r2SCAN on HSE06 geometries gives a V_O center in monoclinic hafnium dioxide (space group P2_1/c) (charge -1, spin 1/2, on the O site with 4 Hf at a mean 2.20 Å, about C1 symmetry, nucleus: O with 3 Hf at 2.04 to 2.12 Å, 5.14 Å from the atom with the most spin) a quadrupole coupling eQVzz/h of ¹⁷O of -0.79 MHz and a net spin on the atom (in its Voronoi cell) of 0.006 electrons.
optB86b-vdW predicts that 4L WSe2 (AbA/BcB/CaC/AbA) (bottom-up stacking notation, uppercase anions) (remark: not checked against measurements) has a mean electrostatic potential at layer 2's atoms minus layer 1's (from the bottom) of -41.0 mV, a mean electrostatic potential at layer 3's atoms minus layer 2's (from the bottom) of -50.8 mV and a mean electrostatic potential at layer 4's atoms minus layer 3's (from the bottom) of -58.4 mV.
r²SCAN gives a Zn atom (bonded to 4 O; 2.70 Å from the defect) at interstitial H (charge -1; as H on metal; nearest metals Ga at 1.7 Å, Zn at 1.7 Å, Ga at 2.5 Å, Zn at 2.7 Å and Ga at 3.0 Å) in a-In–Ga–Zn–O with cation ratio In:Ga:Zn = 1:2:1 (remark: such values missed their lab check; a learned potential made the glass; usually not the lowest form at this charge; includes a lasting rearrangement of the glass; the sign means little, as η is near 1) a quadrupole coupling C_Q of ⁶⁷Zn of 22.0 MHz and a field-gradient asymmetry η of 0.92.
optB88-vdW//rev-vdW-DF2 gives the reaction H2* → 2 H* on Ru(10-15) precovered with 11.8 O per nm² (1.35 nm² cell) (remark: not checked against measurements; the search may have missed a lower arrangement of the layer) a reaction energy (each species adsorbed separately) of 0.22 eV.
rev-vdW-DF2 gives the reaction Al(MeCp)(CH3)2* → Al(CH3)2* + (MeCp)* on Al/Sc-terminated Al3Sc(111) (remark: this method puts whole depositions too far uphill) a reaction energy (each species adsorbed separately) of -0.93 eV.
B2GP-PLYP-D3(BJ)//ωB97X-D3(BJ) predicts that the vapor-phase elimination of atomic H from RuHCl to give RuCl (remark: not checked against measurements; a ground state's spin is unsure) has a bond dissociation energy at 0 K of 2.29 eV.
ωB97M-V//r2SCAN+rVV10 predicts that the reaction Al(hfac)2* + Hhfac(g) → Al(hfac)3* + H* (on O) at a top Al atom (originally bonded to 3 O) on bare amorphous Al2O3 (1.11 nm² cell) (remark: not checked against measurements; a state may be metastable; crowded by its periodic images; one patch of a glass that a learned potential made) has a reaction energy of the ligand's uptake of -1.52 eV.
CCSD(T)//ωB97X-D3(BJ) predicts that the reaction of TiF4 with Si2Cl6 to form Ti(SiCl3)F3 and SiCl3F in the gas phase (remark: not checked against measurements) has a reaction enthalpy at 298 K of 44.2 kJ/mol.
HSE06 predicts that a V_In center in IGZO (space group P2/m) (Ga and Zn in ordered rows, defect charge -2, total spin 1/2, In site: mean In–O 2.19 Å (×6), approximate point group Cs) has a net spin on all the Ga atoms of 0.00 electrons, a net spin on all the In atoms of -0.01 electrons, a net spin on all the O atoms of 1.00 electrons and a net spin on all the Zn atoms of 0.01 electrons.
HSE06 predicts that a Mg_i center in tantalum(V) nitride (space group Cmcm) (remark: a further charge may be stable; a lower state may be missing; this method missed its lab check) has a highest stable charge of 2 e and a lowest stable charge of 0.00 e.
rev-vdW-DF2 gives NH2(a) → NH(a) + H(a) on the Mo(321) facet (remark: not checked against measurements) a reaction energy (each species adsorbed separately) of -0.40 eV.
DD-RSH-CAM predicts that interstitial Co in monoclinic ZrO2 (space group P21/c) (remark: a lower state may be missing; less sure for a partly filled d or f shell; a charge may not be stable; this method missed its lab check) has a transition level above valence band (+1/0) of 5.53 eV, a transition level below conduction band (+1/0) of 0.76 eV, a transition level above valence band (0/-1) of 5.59 eV and a transition level below conduction band (0/-1) of 0.69 eV.
PBE0-D3(BJ)//ωB97X-D3(BJ) predicts that the gas-phase dissociative electron attachment e⁻ + GaMe2(NHtBu) → GaMe(NHtBu) + CH3⁻ (remark: not checked against measurements) has a thermochemical threshold energy at 0 K of 3.21 eV.
transition-state theory on r2SCAN+rVV10 gives the reaction H* + H* → H2(g) (recombinative desorption) at neighbouring atoms of two dimers in one row (Si-H and Si-H) on otherwise clean Si0.25Ge0.75(001) 2×1 surface (2.51 nm² simulation cell) (remark: this method missed its lab check on barriers; one random arrangement of the alloy) a log10 of the rate constant of crossing the barrier in s⁻¹ (300 °C) of -4.3, a log10 of the rate constant of crossing the barrier in s⁻¹ (400 °C) of -1.7 and a log10 of the rate constant of crossing the barrier in s⁻¹ (500 °C) of 0.3.
ωB97M-V//ωB97X-D3(BJ) gives the gas-phase dissociative ionization e⁻ + Nb(NtBu)H2 → NbH2⁺ (rearranged) + NtBu + 2 e⁻ (remark: not checked against measurements; unsure, as CCSD(T) disagrees) a thermochemical threshold energy at 0 K of 12.54 eV.
LDA predicts that w-Al0.75Sc0.25N:Gd with Gd at 2.08% of cation sites (no applied stress, one quasirandom Al35Sc12GdN48 supercell, lowest-energy route found for polarity inversion of 48 f.u., path unconstrained) (remark: not checked against measurements) has a switching barrier of 69.4 meV per formula unit.
harmonic transition-state theory on r2SCAN+rVV10//rev-vdW-DF2 gives the surface reaction CH3CH(CH)NC(CH3)O(ads) + O(ads) → CH3CH(C)NC(CH3)O(ads) + OH(ads) on Co(0001) (remark: the same calculation in rev-vdW-DF2 missed its lab check on barriers; its magnetic state may differ from rev-vdW-DF2's) a log10 of the forward rate constant in s⁻¹ (200 °C, per site at unit coverages) of -0.7, a log10 of the forward rate constant in s⁻¹ (300 °C, per site at unit coverages) of 1.8, a log10 of the forward rate constant in s⁻¹ (400 °C, per site at unit coverages) of 3.5 and a log10 of the backward rate constant in s⁻¹ (300 °C, per site at unit coverages) of 3.3.
ωB97M-V//ωB97X-D3(BJ) predicts that the gas-phase dissociation Ru(EtCp)Me(CO)2⁺ → Ru(EtCp)(CO)2⁺ (rearranged) + CH3 (remark: not checked against measurements) has a dissociation energy at 0 K of 1.32 eV.
r2SCAN+rVV10 predicts that the band of the bend of CH bonded to two C (mixed with the C-C stretch of CH bonded to two C; the highest in wavenumber of 7 such; one mode per cell) at the reacting site after the step O-H* + SiPh(OMe)3 → O-SiPh(OMe)2* + MeOH on Q³ α-cristobalite SiO2(101) surface (4.9 SiOH nm⁻²) (slab model with a cell area of 1.6 nm²) (remark: such values missed their lab check in r2SCAN+rVV10; the product may have lower forms) has a harmonic wavenumber of 1458 cm-1.
HSE06 predicts that an Al_i center in silicon (overall spin moment 1 μB when the defect charge is +2, 0 μB when it is +1) (remark: such energies were too low in their lab check) has a vertical emission energy if radiative (electron capture at charge +2) of 0.93 eV, a vertical photoionization energy (electron release from charge +1) of 0.95 eV, a vertical emission energy if radiative (hole capture at charge +1) of 0.19 eV and a vertical photoionization energy (hole release from charge +2) of 0.21 eV.
BEEF-vdW on rev-vdW-DF2 geometries gives an ordered monolayer of the silanetriol C8H20O3Si (O-H* + R-Si(OH)3 → O-Si(OH)2R* + H2O, R = octyl) on β-Si3N4(0001) terminated with 6.0 OH nm⁻² and 6.0 NH nm⁻² (coverage 4 molecules nm⁻², 2 per surface cell) (remark: not checked against measurements; the silanes aren't cross-linked) a reaction energy per molecule (from the uncoated surface and the gas, negative if favourable) of -0.63 eV.
B2GP-PLYP-D3(BJ)//ωB97X-D3(BJ) predicts that gaseous MoHF2⁺ (triplet, cation of: difluorohydridomolybdenum) (remark: the singlet is spin-contaminated, so the true gap may differ much) has an electronic energy of the singlet relative to the triplet of 0.27 eV.
transition-state theory with Eckart tunneling on ωB97M-V//ωB97X-D3(BJ) gives the abstraction MoO2Cl2(g) + CH3(g) → MoO2Cl(g) + CH3Cl(g) (remark: not checked against measurements) a log10 of the rate constant in cm³ molecule⁻¹ s⁻¹ (100 °C, high-pressure limit) of -21.6, a log10 of the rate constant in cm³ molecule⁻¹ s⁻¹ (200 °C, high-pressure limit) of -19.8, a log10 of the rate constant in cm³ molecule⁻¹ s⁻¹ (300 °C, high-pressure limit) of -18.6 and a log10 of the rate constant in cm³ molecule⁻¹ s⁻¹ (400 °C, high-pressure limit) of -17.7.
B2GP-PLYP-D3(BJ)//ωB97X-D3(BJ) predicts that gaseous MoCp⁻ (septet, anion of: (cyclopentadienyl)molybdenum) (remark: the singlet is spin-contaminated, so the true gap may differ much) has an electronic energy of the singlet relative to the septet of 0.55 eV.